Calculated properties

A neutral B interstitial in Al8Ca3Y (space group No. 156) (36-atom supercell, referenced to the pure elements) was studied in optB88-vdW (remark: doubtful: it includes the strain energy of another functional's geometry), where its formation energy equals 1.47 eV.
Within PET-OMat-S (machine-learned potential), neutral Sn on the Ca site (site 2 of 2) in Ca3LaSn12 (space group No. 123) (32-atom supercell, referenced to the pure elements) is found to have a formation energy of 2.16 eV.